Simulation summary

* Be2SnZn2Te5 (#44): MACE-MPA-0 (machine-learned potential) (remark: without LO-TO splitting) maximum zone-center phonon frequency (no LO-TO splitting) 494 cm^-1
* Sr2CdIn3 (#8): PET-OMat-S (machine-learned potential) (remark: without LO-TO splitting) maximum zone-center phonon frequency (no LO-TO splitting) 135 cm^-1
* AgCu5Sn2 (#38): PBEsol (remark: without LO-TO splitting) maximum zone-center phonon frequency (no LO-TO splitting) 214 cm^-1
* PbCd3Se2Te2 (Cm): PET-OMat-S (machine-learned potential) (remark: without LO-TO splitting) maximum zone-center phonon frequency (no LO-TO splitting) 132 cm^-1
* SrCa2Ga4 (#71), +1.2% biaxial strain in the (001) plane: HSE06 (remark: doubtful: differences from other cells or methods may come from unequal k-meshes, smearings or other settings; without LO-TO splitting) maximum zone-center phonon frequency (no LO-TO splitting) 206 cm^-1
* LiIr2Ge2 (#139): MACE-MPA-0 (machine-learned potential) (remark: without LO-TO splitting) maximum zone-center phonon frequency (no LO-TO splitting) 274 cm^-1
* KLaSe2 (#194): r2SCAN (remark: without LO-TO splitting) maximum zone-center phonon frequency (no LO-TO splitting) 193 cm^-1
* Ga4AlBN6 (#146), at 2 GPa: HSE06 (remark: without LO-TO splitting) maximum zone-center phonon frequency (no LO-TO splitting) 818 cm^-1
* BaAs (#187): PET-OMAD-S (machine-learned potential) (remark: without LO-TO splitting) maximum zone-center phonon frequency (no LO-TO splitting) 172 cm^-1
* Pt3Cu2 (#166), at 12 GPa: MEAM (force field) (remark: without LO-TO splitting) maximum zone-center phonon frequency (no LO-TO splitting) 205 cm^-1
* B4PAsSb2 (#25): HSE06 (remark: without LO-TO splitting) maximum zone-center phonon frequency (no LO-TO splitting) 727 cm^-1
* Ga5PAs4 (I-4m2), +1.6% biaxial strain in the (001) plane: PBEsol (remark: without LO-TO splitting) maximum zone-center phonon frequency (no LO-TO splitting) 340 cm^-1